Cd₃MgPd₁₈Ta₂ (I4mm, tetragonal)
functional: r2SCAN+D3(BJ)-ATM
remark: doubtful: it includes the strain energy of another functional's geometry
energy of mixing from Mg2TaPd9 and Cd2TaPd9 in the P4/mmm structure: 0.787 meV/atom